DFT results

Q: What does HSE06 give for GaZn4LiO6 (space group C222)?
A: The theoretical direct band gap is 3.12 eV.